DFT results

TiMo3Fe8 [P3m1]; r2SCAN; local magnetic moment on Ti -0.49 μ_B
Ni9RuAl2 [P4/mmm]; r2SCAN; local magnetic moment on Ru 1.62 μ_B; local magnetic moment on Al -0.03 μ_B